Computed values

- monoclinic HfO2 [P21/c], C on O's site next to Y on Hf's site, charge +3, on the O site with 3 Hf at 2.04 to 2.14 Å: r2SCAN Bader charge of one O atom 1.5 Å from the defect center -1.27 e, Bader charge of one O atom 2.2 Å from the defect center -1.36 e, Bader charge of one O atom 2.3 Å from the defect center -1.33 e, Bader charge of one O atom 2.5 Å from the defect center -1.27 e, Bader charge of one Hf atom 2.5 Å from the defect center 2.54 e, Bader charge of one Hf atom 2.7 Å from the defect center 2.58 e